Relaxed structures from a DFT study of these cases:
- solid Y(bipy)(C6H9O2)3 (C6H9O2 has SMILES CCC(=O)C=C(C)[O-]); molecular crystal, hypothetical packing copied from the Er analogue
- gaseous Y(bipy)(C6H9O2)3 (C6H9O2 has SMILES CCC(=O)C=C(C)[O-]); hypothetical packing copied from the Er analogue

They can include metastable forms, forms that only their symmetry keeps from distorting, and reference structures, such as a clean host or a free molecule. Many lattices were held, and may come from another functional.

The crystal (YC28H35N2O6), relaxed in rev-vdW-DF2 with the lattice free:
{"group": "P2_1/c", "cell": {"a": 9.227, "b": 22.972, "c": 15.571, "beta": 124.57}, "sites": [["C", "4e", 0.0045, 0.6516, 0.1225], ["C", "4e", 0.0433, 0.727, 0.8648], ["C", "4e", 0.0892, 0.2171, 0.0369], ["C", "4e", 0.0917, 0.1205, 0.8513], ["C", "4e", 0.12, 0.2101, 0.6577], ["C", "4e", 0.1352, 0.7297, 0.4398], ["C", "4e", 0.1558, 0.1835, 0.9851], ["C", "4e", 0.1826, 0.046, 0.2579], ["C", "4e", 0.1879, 0.2387, 0.609], ["C", "4e", 0.1891, 0.66, 0.223], ["C", "4e", 0.1905, 0.0528, 0.1634], ["C", "4e", 0.2052, 0.0478, 0.6001], ["C", "4e", 0.2224, 0.5042, 0.6267], ["C", "4e", 0.2522, 0.5058, 0.1704], ["C", "4e", 0.2573, 0.501, 0.5495], ["C", "4e", 0.2649, 0.1215, 0.8803], ["C", "4e", 0.2836, 0.7077, 0.2064], ["C", "4e", 0.2859, 0.5495, 0.5065], ["C", "4e", 0.3013, 0.5408, 0.416], ["C", "4e", 0.3244, 0.5883, 0.9606], ["C", "4e", 0.3337, 0.1849, 0.0212], ["C", "4e", 0.3709, 0.0815, 0.6343], ["C", "4e", 0.3885, 0.1538, 0.9679], ["C", "4e", 0.3963, 0.6019, 0.8964], ["C", "4e", 0.3969, 0.2078, 0.3775], ["C", "4e", 0.4021, 0.6918, 0.1806], ["C", "4e", 0.4453, 0.0754, 0.577], ["C", "4e", 0.4873, 0.7315, 0.1543], ["H", "4e", 0.0102, 0.5951, 0.7153], ["H", "4e", 0.0127, 0.6421, 0.056], ["H", "4e", 0.0661, 0.1156, 0.37], ["H", "4e", 0.0668, 0.0719, 0.0969], ["H", "4e", 0.0745, 0.1915, 0.396], ["H", "4e", 0.0762, 0.016, 0.241], ["H", "4e", 0.1012, 0.7071, 0.827], ["H", "4e", 0.1169, 0.0768, 0.6071], ["H", "4e", 0.133, 0.5274, 0.1547], ["H", "4e", 0.1359, 0.0344, 0.5179], ["H", "4e", 0.1586, 0.0884, 0.2806], ["H", "4e", 0.1783, 0.6726, 0.2875], ["H", "4e", 0.1981, 0.1757, 0.7138], ["H", "4e", 0.2055, 0.561, 0.9131], ["H", "4e", 0.207, 0.5697, 0.3518], ["H", "4e", 0.2529, 0.0419, 0.018], ["H", "4e", 0.2647, 0.6191, 0.2445], ["H", "4e", 0.2656, 0.7158, 0.4624], ["H", "4e", 0.2753, 0.0044, 0.8883], ["H", "4e", 0.2765, 0.234, 0.3429], ["H", "4e", 0.2831, 0.6286, 0.9793], ["H", "4e", 0.2951, 0.0838, 0.1797], ["H", "4e", 0.304, 0.098, 0.8354], ["H", "4e", 0.3066, 0.0278, 0.3247], ["H", "4e", 0.3159, 0.2257, 0.6268], ["H", "4e", 0.3267, 0.5377, 0.157], ["H", "4e", 0.3349, 0.0068, 0.7532], ["H", "4e", 0.3622, 0.1619, 0.3555], ["H", "4e", 0.3755, 0.0482, 0.5072], ["H", "4e", 0.419, 0.5646, 0.0329], ["H", "4e", 0.4277, 0.6454, 0.1798], ["H", "4e", 0.4282, 0.2101, 0.0905], ["H", "4e", 0.4338, 0.553, 0.4378], ["H", "4e", 0.4675, 0.211, 0.4632], ["H", "4e", 0.4748, 0.654, 0.5078], ["N", "4e", 0.0374, 0.1506, 0.9021], ["N", "4e", 0.0737, 0.703, 0.4896], ["O", "4e", 0.2131, 0.5514, 0.6661], ["O", "4e", 0.2435, 0.7399, 0.7126], ["O", "4e", 0.298, 0.6023, 0.5377], ["O", "4e", 0.3046, 0.6363, 0.8193], ["O", "4e", 0.4366, 0.1118, 0.7177], ["O", "4e", 0.4695, 0.7131, 0.6527], ["Y", "4e", 0.2856, 0.649, 0.6644]]}

A free molecule (28 C, 35 H, 2 N, 6 O and 1 Y atoms), relaxed in rev-vdW-DF2:
72
pbc="F F F"
H -0.49 5.718 -2.63
H -5.835 1.587 -0.859
H 1.789 4.897 -1.928
H -5.201 -0.599 0.228
H -2.475 4.315 -2.133
H -4.034 3.159 -1.527
H 1.821 0.711 -4.654
H 0.593 -4.722 1.387
H 1.18 0.713 4.561
H 1.945 2.664 -0.774
H -2.757 -1.093 0.57
H 4.224 1.663 -2.347
H 4.05 1.011 -4.011
H 4.526 -0.053 -2.647
H -2.621 -3.921 0.62
H -1.977 -4.383 -0.964
H -1.487 -5.301 0.502
H 3.812 1.706 2.573
H 3.003 2.1 4.125
H 2.775 3.138 2.68
H -2.587 0.441 -3.51
H -2.77 0.719 -5.264
H -1.879 1.893 -4.263
H 3.383 -1.499 2.831
H 4.136 -2.895 3.657
H 2.405 -2.536 3.891
H -1.747 -2.424 3.133
H -1.969 -2.625 4.896
H -0.348 -2.773 4.166
H -1.022 -1.019 -4.83
H -0.267 0.418 -5.552
H 2.696 -4.459 2.262
H 3.732 -3.428 1.248
H -0.616 -0.509 5.282
H -2.056 -0.2 4.287
O 2.205 0.236 -1.384
O -0.771 -2.165 -0.247
O 1.525 1.25 1.297
O -0.366 -0.219 -2.329
O 1.776 -1.677 0.774
O -0.656 -0.341 1.998
C -0.37 4.759 -2.122
C -4.788 1.328 -0.686
C 0.891 4.308 -1.739
C -4.443 0.119 -0.086
C -1.483 3.971 -1.844
C -3.778 2.207 -1.063
C 1.492 0.474 -3.641
C 0.558 -3.707 0.989
C 0.917 0.609 3.508
C 0.987 3.07 -1.105
C -3.091 -0.161 0.111
C -1.307 2.74 -1.197
C -2.441 1.853 -0.837
C 2.454 0.481 -2.612
C -0.592 -3.317 0.278
C 1.717 1.276 2.559
C 0.145 0.101 -3.453
C 1.681 -2.879 1.19
C -0.238 -0.129 3.187
N -0.079 2.301 -0.851
N -2.115 0.678 -0.257
C 3.895 0.798 -2.946
C -1.725 -4.305 0.105
C 2.893 2.101 3.033
C -2.084 0.82 -4.41
C 3.225 -2.537 3.155
C -1.302 -2.224 4.118
C -0.784 0.046 -4.654
C 2.879 -3.419 1.95
C -1.08 -0.719 4.305
Y 0.322 -0.142 -0.1

A free molecule (28 C, 35 H, 2 N, 6 O and 1 Y atoms), relaxed in rev-vdW-DF2:
72
pbc="F F F"
H -5.184 -1.131 -3.412
H -2.623 5.186 -1.896
H -3.746 -3.078 -2.704
H -0.495 5.197 -0.541
H -4.438 1.172 -2.866
H -3.633 3.008 -2.522
H -3.92 -2.265 2.239
H 3.678 0.726 3.24
H 3.696 -0.979 -2.83
H -1.623 -2.591 -1.44
H 0.498 2.984 0.13
H -1.965 -4.663 0.645
H -3.105 -4.447 2.017
H -1.334 -4.531 2.291
H 1.999 3.567 2.436
H 1.036 2.955 3.791
H 2.827 2.815 3.833
H 2.033 -3.916 -2.124
H 2.986 -3.119 -3.42
H 1.202 -3.26 -3.544
H -4.937 0.984 0.388
H -3.717 2.118 1.025
H -5.362 2.091 1.718
H 3.7 -2.787 0.372
H 5.276 -3.074 1.166
H 4.939 -1.514 0.368
H 3.589 2.457 0.067
H 5.108 2.865 -0.783
H 4.892 1.258 -0.037
H -3.746 0.925 3.237
H -4.929 -0.243 2.61
H 4.703 -1.295 2.888
H 3.511 -2.613 2.877
H 4.558 1.12 -2.547
H 3.3 2.372 -2.44
O -0.859 -2.28 0.936
O 0.731 1.276 1.797
O 0.753 -1.685 -1.454
O -1.928 0.249 1.364
O 1.831 -1.234 1.294
O 1.729 0.87 -0.89
C -4.251 -0.972 -2.868
C -2.152 4.253 -1.582
C -3.462 -2.05 -2.476
C -0.977 4.263 -0.834
C -3.832 0.319 -2.56
C -2.719 3.031 -1.929
C -3.014 -1.815 1.831
C 2.817 0.473 2.621
C 2.816 -0.777 -2.22
C -2.288 -1.79 -1.77
C -0.418 3.042 -0.461
C -2.635 0.502 -1.855
C -2.101 1.844 -1.513
C -1.965 -2.671 1.44
C 1.797 1.432 2.487
C 1.837 -1.785 -2.121
C -2.932 -0.408 1.797
C 2.778 -0.808 2.033
C 2.698 0.499 -1.636
N -1.889 -0.55 -1.458
N -0.964 1.864 -0.787
C -2.123 -4.165 1.615
C 1.939 2.764 3.19
C 2.045 -3.091 -2.855
C -4.557 1.466 1.304
C 4.496 -2.323 0.971
C 4.38 2.063 -0.587
C -4.097 0.416 2.321
C 3.92 -1.777 2.282
C 3.776 1.537 -1.894
Y 0.046 -0.274 0.235
